Calculated properties

B3LYP-D4/C-PCM predicts that the first transition state of Ge-O bond breaking in the aqueous etching of GeO₂ by H₃PO₄ (modeled with the Ge(OH)₃-OGe(OH)₃ cluster) (3 further explicit waters, etchant at 1 mol/L, associative path; at this point: Ge-O forms) has a distance between the central Ge and the leaving O of 1.774 Å, a magnitude of the imaginary wavenumber of 85 cm-1, a germanium–oxygen separation along the forming bond of 2.399 Å and a ∠(forming bond, bond to LG) of 85 °.

B3LYP-D4/C-PCM predicts that the SiO₂ cluster model Si(OSiH₃)₂F-OSiH₃ in the intermediate state of its Si–O bond-breaking reaction with OH⁻ in water (3 further explicit waters, etchant at 1 mol/L, associative path; at this point: adduct) has a distance between the central Si and the leaving O of 1.760 Å.